First-principles data

HSE06 hybrid DFT gives orthorhombic Ga2AlN2P in Imm2, No. 44 ((010)-plane biaxial strain: -0.5%) a strong optical absorption onset E_onset at 10 μm⁻¹ of 3.906 eV, a reflectance at 589 nm of 20.37 %, a n(589 nm) of 2.645, a 589 nm extinction coefficient of 0.020, a n(193 nm) of 2.976 and a 193 nm extinction coefficient of 1.899.